Formula	System	Functional	Remark	Result
an O vacancy in a stack of amorphous Al2O3 between Mo(110) electrodes	8.9 Å from the electrode's outer plane at interface 1, in the amorphous Al2O3, at a site bonded to 3 Al, 8.9×10¹³ per cm²	LAK	one site in one model; not checked against measurements	defect formation energy, E_F set by the metal electrode, μ from the total energy of the O₂ molecule 6.71 eV; reaction energy for O scavenging from this site by the electrode, interstitial incorporation in its interior (negative = exothermic) 6.04 eV; energy cost of taking O from this site to the nearer interface (negative = energy gain) 2.32 eV
O-site N in TiN(111)/o-phase Hf₀.₅Zr₀.₅O₂/TiN(111)	1.1 Å from the electrode's outer plane at interface 1, at a site bonded to 3 Ti + 1 Zr, 6.3×10¹³ per cm²	PBEsol	one site in one model; not checked against measurements	defect formation energy, E_F set by the metal electrode, μ from the total energies of the N₂ and O₂ molecules 2.33 eV
interstitial N in a stack of monoclinic HfO2(010) between TiN(001) electrodes with 7.5 more O per nm²	in the electrode's outer plane at interface 1, 9.4×10¹³ per cm²	LAK	one site in one model; not checked against measurements	defect formation energy, E_F set by the metal electrode, μ from the total energy of the N₂ molecule 0.81 eV
interstitial O in a heterostructure of monoclinic HfO₂(010) between Pt(111) electrodes	9.6 Å from the electrode's outer plane at interface 2, in the monoclinic HfO2, 9.4×10¹³ per cm²	HSE06	one site in one model; a lone defect's would differ; includes a false magnetism of the electrode; far spins add noise; only one void was searched; not checked against measurements	defect formation energy, E_F set by the metal electrode, μ from the total energy of the O₂ molecule 0.85 eV
H on O's site in a stack of amorphous HfO2 between TaN(001) electrodes with 4.8 more O per nm²	1.9 Å from the electrode's outer plane at interface 1, at a site bonded to 2 Hf + 1 Ta, 8.0×10¹³ per cm²	PBEsol	one site in one model; the defect moves or rebonds away from this site; not checked against measurements	defect formation energy, E_F set by the metal electrode, μ from the total energies of the H₂ and O₂ molecules 3.67 eV
N in place of O in the W(001)/Hf₀.₅Zr₀.₅O₂ (orthorhombic)/W(001) heterostructure	1.9 Å from the electrode's outer plane at interface 1, at a site bonded to 2 Hf + 1 W, 7.5×10¹³ per cm²	PBEsol	one site in one model; not checked against measurements	defect formation energy, E_F set by the metal electrode, μ from the total energies of the N₂ and O₂ molecules 2.64 eV
Al substituting for N in a stack of amorphous SiO₂ sandwiched between TiN(001) electrodes, with 1.7 nm⁻² of excess O	2.0 Å from the electrode's outer plane at interface 1, at a site bonded to 5 Ti, 8.6×10¹³ per cm²	r²SCAN	one site in one model; the defect moves or rebonds away from this site; not checked against measurements	formation energy at the electrode's Fermi level (against fcc Al and N2 molecules) 2.66 eV
interstitial Cl in an amorphous SiO₂ stack with Mo(110) electrodes on both sides and 1.8 extra O per nm²	1.9 Å from the electrode's outer plane at interface 1, 8.9×10¹³ per cm²	LAK	one site in one model; not checked against measurements	defect formation energy, E_F set by the metal electrode, μ from the total energy of the Cl₂ molecule -2.84 eV
O on N's site in a stack of amorphous Ta2O5 between TiN(001) electrodes with 5.2 more O per nm²	4.3 Å inside the electrode from interface 1, at a site bonded to 6 Ti, 8.6×10¹³ per cm²	r²SCAN	one site in one model; not checked against measurements	defect formation energy, E_F set by the metal electrode, μ from the total energies of the O₂ and N₂ molecules -1.60 eV
N on O's site in a stack of monoclinic HfO2(001) between Ti3AlC(001) electrodes	1.7 Å from the electrode's outer plane at interface 1, at a site bonded to 2 Hf + 1 Ti, 7.5×10¹³ per cm²	r²SCAN	one site in one model; the defect moves or rebonds away from this site; not checked against measurements	defect formation energy, E_F set by the metal electrode, μ from the total energies of the N₂ and O₂ molecules 2.45 eV
an O vacancy in a stack of monoclinic HfO2(010) between Mo(110) electrodes with 5.6 more O per nm²	1.7 Å from the electrode's outer plane at interface 2, at a site bonded to 2 Hf + 2 Mo, 9.4×10¹³ per cm²	HSE06	one site in one model; not checked against measurements	defect formation energy, E_F set by the metal electrode, μ from the total energy of the O₂ molecule 4.30 eV; reaction energy for O scavenging from this site by the electrode, interstitial incorporation in its interior (negative = exothermic) 3.79 eV; energy cost of taking O from this site to the nearer interface (negative = energy gain) 0.54 eV
Al on Ti's site in a stack of amorphous HfO2 and amorphous SiO2 between TiN(001) electrodes with 1.7 more O per nm²	in the electrode's outer plane at interface 1 (with the amorphous HfO2), at a site bonded to 5 N + 1 O, 8.6×10¹³ per cm²	r²SCAN	one site in one model; not checked against measurements	E^f with the electron chemical potential at the electrode Fermi level, referred to elemental fcc Al and hcp Ti 1.44 eV
Al substituting for Ta in a stack of amorphous Al₂O₃ sandwiched between TaN(001) electrodes, with 4.8 nm⁻² of excess O	in the electrode's outer plane at interface 1, at a site bonded to 5 N + 1 O, 8.0×10¹³ per cm²	LAK	one site in one model; not checked against measurements	formation energy at the electrode's Fermi level (against fcc Al and bcc Ta) -0.80 eV
O interstitial in an Pt(111)/amorphous SiO₂/Pt(111) stack	3.9 Å inside the electrode from interface 1, 9.9×10¹³ per cm²	LAK	one site in one model; includes a wider rearrangement of the stack; run without spin; not checked against measurements	defect formation energy, E_F set by the metal electrode, μ from the total energy of the O₂ molecule 0.54 eV
F on O's site in a stack of amorphous HfO2 between Ru(0001) electrodes	3.0 Å from the electrode's outer plane at interface 1, in the amorphous HfO2, at a site bonded to 3 Hf + 1 Ru, 10.5×10¹³ per cm²	r²SCAN	one site in one model; the defect moves or rebonds away from this site; includes another atom's leaving its site; includes a wider rearrangement of the stack; not checked against measurements	defect formation energy, E_F set by the metal electrode, μ from the total energies of the F₂ and O₂ molecules -0.52 eV
C on O's site in a stack of amorphous SiO2 between W(110) electrodes with 1.8 more O per nm²	1.2 Å from the electrode's outer plane at interface 1, at a site bonded to 1 Si + 2 W, 8.8×10¹³ per cm²	PBEsol	one site in one model; not checked against measurements	formation energy at the electrode Fermi level, referenced to graphite and molecular O₂ 3.56 eV
interstitial H in a stack of amorphous ZrO2 between TiN(001) electrodes	1.8 Å from the electrode's outer plane at interface 1, 8.6×10¹³ per cm²	PBEsol	one site in one model; not checked against measurements	defect formation energy, E_F set by the metal electrode, μ from the total energy of the H₂ molecule -0.99 eV
F on O's site in a stack of amorphous Al2O3 between Pt(111) electrodes	2.5 Å from the electrode's outer plane at interface 1, at a site bonded to 2 Al + 1 Pt, 9.9×10¹³ per cm²	LAK	one site in one model; run without spin; not checked against measurements	defect formation energy, E_F set by the metal electrode, μ from the total energies of the F₂ and O₂ molecules -1.01 eV
Cl_O in the W(110)/a-Al₂O₃/W(110) stack with 6.2 excess O per nm²	1.8 Å from the electrode's outer plane at interface 1, at a site bonded to 1 Al + 3 W, 8.8×10¹³ per cm²	LAK	one site in one model; the defect moves or rebonds away from this site; includes a wider rearrangement of the stack; not checked against measurements	defect formation energy, E_F set by the metal electrode, μ from the total energies of the Cl₂ and O₂ molecules 3.83 eV
interstitial H in an amorphous SiO₂ stack with Ru(0001) electrodes on both sides and 1.1 extra O per nm²	3.2 Å inside the electrode from interface 2, 10.5×10¹³ per cm²	HSE06	one site in one model; run without spin; not checked against measurements	defect formation energy, E_F set by the metal electrode, μ from the total energy of the H₂ molecule 0.23 eV
Ti substituting for Al in a stack of amorphous Al₂O₃ sandwiched between TiN(001) electrodes	2.0 Å from the electrode's outer plane at interface 1, at a site bonded to 4 O, 8.6×10¹³ per cm²	r²SCAN	one site in one model; the defect moves or rebonds away from this site; includes a wider rearrangement of the stack; not checked against measurements	formation energy at the electrode's Fermi level (against hcp Ti and fcc Al) 0.35 eV
oxygen vacancy in Pt(111)/amorphous ZrO₂/Pt(111) capacitor stack	2.1 Å from the electrode's outer plane at interface 1, at a site bonded to 1 Pt + 3 Zr, 9.9×10¹³ per cm²	LAK	one site in one model; includes a wider rearrangement of the stack; run without spin; not checked against measurements	defect formation energy, E_F set by the metal electrode, μ from the total energy of the O₂ molecule 1.92 eV; reaction energy for O scavenging from this site by the electrode, interstitial incorporation in its interior (negative = exothermic) 2.82 eV; energy cost of taking O from this site to the nearer interface (negative = energy gain) 0.59 eV
amorphous HfO₂ MIM capacitor with (110)-oriented W electrodes, 6.2 added O atoms per nm² and one W replaced by Al	in the electrode's outer plane at interface 1, at a site bonded to 2 O + 6 W, 8.8×10¹³ per cm²	PBEsol	one site in one model; includes a wider rearrangement of the stack; not checked against measurements	formation energy at the electrode's Fermi level (against fcc Al and bcc W) -0.98 eV